Computed values

YSc3S6 (yttrium scandium sulfide) (space group P2_1/m) | r2SCAN + spin-orbit coupling | hole-band spin splitting 0.00 meV | valence-band spin-splitting coefficient α 0.00 eV Å | spin splitting of the conduction band 0.00 meV | spin-splitting coefficient α for conduction electrons 0.00 eV Å
SrAl2As2O7 (space group R32) | r2SCAN + spin-orbit coupling | hole-band spin splitting 0.00 meV | spin splitting of the conduction band 6 meV
K2BiAuCl6 (potassium bismuth gold chloride) (space group P1) | r2SCAN + spin-orbit coupling | hole-band spin splitting 92 meV | spin splitting of the conduction band 50 meV | spin-splitting coefficient α for conduction electrons 0.24 eV Å
Sr2PbO4-type cadmium stannate | r2SCAN + spin-orbit coupling | hole-band spin splitting 0.00 meV | valence-band spin-splitting coefficient α 0.00 eV Å | spin splitting of the conduction band 0.00 meV | spin-splitting coefficient α for conduction electrons 0.00 eV Å
SrPt2S4 (space group P21/m) | r2SCAN + spin-orbit coupling | hole-band spin splitting 0.00 meV | valence-band spin-splitting coefficient α 0.00 eV Å | spin splitting of the conduction band 0.00 meV | spin-splitting coefficient α for conduction electrons 0.00 eV Å
Li8As2Se (space group Immm) | r2SCAN + spin-orbit coupling | hole-band spin splitting 0.00 meV | valence-band spin-splitting coefficient α 0.00 eV Å | spin splitting of the conduction band 0.00 meV | spin-splitting coefficient α for conduction electrons 0.00 eV Å
Ba2CdS3 (barium cadmium sulfide) (space group Pnma) | r2SCAN + spin-orbit coupling | hole-band spin splitting 0.00 meV | valence-band spin-splitting coefficient α 0.00 eV Å | spin splitting of the conduction band 0.00 meV | spin-splitting coefficient α for conduction electrons 0.00 eV Å
K2GaSb2 (potassium gallium antimonide) (space group Pnma) | r2SCAN + spin-orbit coupling | hole-band spin splitting 0.00 meV | valence-band spin-splitting coefficient α 0.00 eV Å | spin splitting of the conduction band 0.00 meV | spin-splitting coefficient α for conduction electrons 0.00 eV Å
Tl3BiSb2Te6 (space group C2/m) | r2SCAN + spin-orbit coupling | hole-band spin splitting 0.00 meV | valence-band spin-splitting coefficient α 0.00 eV Å | spin splitting of the conduction band 0.00 meV | spin-splitting coefficient α for conduction electrons 0.00 eV Å
TlTaSe3 (thallium tantalum selenide) (space group Pnma) | r2SCAN + spin-orbit coupling | hole-band spin splitting 0.00 meV | valence-band spin-splitting coefficient α 0.00 eV Å | spin splitting of the conduction band 0.00 meV | spin-splitting coefficient α for conduction electrons 0.00 eV Å
RbAlCl4 (rubidium aluminum chloride) (space group Pnma) | r2SCAN + spin-orbit coupling | hole-band spin splitting 0.00 meV | valence-band spin-splitting coefficient α 0.00 eV Å | spin splitting of the conduction band 0.00 meV | spin-splitting coefficient α for conduction electrons 0.00 eV Å
Th(NO3)2(OH)2·2H2O (space group C2/c) | r2SCAN + spin-orbit coupling | hole-band spin splitting 0.00 meV | valence-band spin-splitting coefficient α 0.00 eV Å | spin splitting of the conduction band 0.00 meV | spin-splitting coefficient α for conduction electrons 0.00 eV Å
Cs2LiScSb2 (space group Ibam) | r2SCAN + spin-orbit coupling | hole-band spin splitting 0.00 meV | valence-band spin-splitting coefficient α 0.00 eV Å | spin splitting of the conduction band 0.00 meV | spin-splitting coefficient α for conduction electrons 0.00 eV Å
Li3FeCuH6 (space group R-3m) | r2SCAN + spin-orbit coupling | hole-band spin splitting 0.00 meV | valence-band spin-splitting coefficient α 0.00 eV Å | spin splitting of the conduction band 0.00 meV | spin-splitting coefficient α for conduction electrons 0.00 eV Å
TlHgAs3S6 (space group P21/c) | r2SCAN + spin-orbit coupling | hole-band spin splitting 0.00 meV | valence-band spin-splitting coefficient α 0.00 eV Å | spin splitting of the conduction band 0.00 meV | spin-splitting coefficient α for conduction electrons 0.00 eV Å
CsH2PO4 (space group P21/m) | r2SCAN + spin-orbit coupling | hole-band spin splitting 0.00 meV | valence-band spin-splitting coefficient α 0.00 eV Å | spin splitting of the conduction band 0.00 meV | spin-splitting coefficient α for conduction electrons 0.00 eV Å
Sn2Te3 (tin telluride) (space group Pnma) | r2SCAN + spin-orbit coupling | hole-band spin splitting 0.00 meV | valence-band spin-splitting coefficient α 0.00 eV Å | spin splitting of the conduction band 0.00 meV | spin-splitting coefficient α for conduction electrons 0.00 eV Å
Sr2InGaSe5 (strontium indium gallium selenide) (space group Cmc2_1) | r2SCAN + spin-orbit coupling | hole-band spin splitting 0.00 meV | valence-band spin-splitting coefficient α 0.17 eV Å | spin splitting of the conduction band 0.00 meV | spin-splitting coefficient α for conduction electrons 0.20 eV Å
TlSrGaF6 (thallium strontium gallium fluoride) (space group P312) | r2SCAN + spin-orbit coupling | hole-band spin splitting 1 meV | spin splitting of the conduction band 7 meV | spin-splitting coefficient α for conduction electrons 0.13 eV Å
Cs3KTe2O8 (space group P-3m1) | r2SCAN + spin-orbit coupling | hole-band spin splitting 0.00 meV | valence-band spin-splitting coefficient α 0.00 eV Å | spin splitting of the conduction band 0.00 meV | spin-splitting coefficient α for conduction electrons 0.00 eV Å
Na3V5O14 (space group P31m) | r2SCAN + spin-orbit coupling | hole-band spin splitting 0.00 meV | spin splitting of the conduction band 0.00 meV
CsKPoO3 (space group P-3m1) | r2SCAN + spin-orbit coupling | hole-band spin splitting 0.00 meV | valence-band spin-splitting coefficient α 0.00 eV Å | spin splitting of the conduction band 0.00 meV | spin-splitting coefficient α for conduction electrons 0.00 eV Å
AlNb3(PO4)6 (space group R3) | r2SCAN + spin-orbit coupling | hole-band spin splitting 0.00 meV | spin splitting of the conduction band 4 meV | spin-splitting coefficient α for conduction electrons 0.05 eV Å
TlScSe2 (thallium scandium selenide) (space group P6_3/mmc) | r2SCAN + spin-orbit coupling | hole-band spin splitting 0.00 meV | valence-band spin-splitting coefficient α 0.00 eV Å | spin splitting of the conduction band 0.00 meV | spin-splitting coefficient α for conduction electrons 0.00 eV Å
C4H13Na5O16P2 (space group C2/c) | r2SCAN + spin-orbit coupling | hole-band spin splitting 0.00 meV | valence-band spin-splitting coefficient α 0.00 eV Å | spin splitting of the conduction band 0.00 meV | spin-splitting coefficient α for conduction electrons 0.00 eV Å
RbGaAl2Br8 (space group R-3) | r2SCAN + spin-orbit coupling | hole-band spin splitting 0.00 meV | valence-band spin-splitting coefficient α 0.00 eV Å | spin splitting of the conduction band 0.00 meV | spin-splitting coefficient α for conduction electrons 0.00 eV Å
Ba2In2O5 (barium indate) (space group Pmm2) | r2SCAN + spin-orbit coupling | hole-band spin splitting 0.00 meV | spin splitting of the conduction band 0.00 meV
C4H2N3O4Rb (space group P2_1/c) | r2SCAN + spin-orbit coupling | hole-band spin splitting 0.00 meV | valence-band spin-splitting coefficient α 0.00 eV Å | spin splitting of the conduction band 0.00 meV | spin-splitting coefficient α for conduction electrons 0.00 eV Å
AcScTeO6 (space group P312) | r2SCAN + spin-orbit coupling | hole-band spin splitting 16 meV | valence-band spin-splitting coefficient α 0.19 eV Å | spin splitting of the conduction band 0.00 meV
C10H15NO2S (space group P2_1) | r2SCAN + spin-orbit coupling | hole-band spin splitting 0.00 meV | spin splitting of the conduction band 0.00 meV
MoSBr (space group F-43m) | r2SCAN + spin-orbit coupling | hole-band spin splitting 110 meV | spin splitting of the conduction band 0.00 meV
Rb2Pd3Se4 (rubidium palladium selenide) (space group Fmmm) | r2SCAN + spin-orbit coupling | hole-band spin splitting 0.00 meV | valence-band spin-splitting coefficient α 0.00 eV Å | spin splitting of the conduction band 0.00 meV | spin-splitting coefficient α for conduction electrons 0.00 eV Å